Zr7N8 (zirconium nitride) (space group C2/m) by r²SCAN+rVV10 → heat of formation -1.96 eV atom⁻¹
Au-In-Bi compound Au3InBi2 (space group Cmcm) by r²SCAN+rVV10 → heat of formation -0.09 eV atom⁻¹
K3Tl(TeO3)2 (space group P-3) by HSE → heat of formation -1.31 eV atom⁻¹
TcP3 (space group Pnma) by r²SCAN → heat of formation -0.53 eV atom⁻¹